DFT results

Crystal; Symmetry; Theory; Average DOS within approximately ±0.2 eV of the Fermi level [states/eV per atom]
Ru5Ni; P-6m2; LDA; 0.924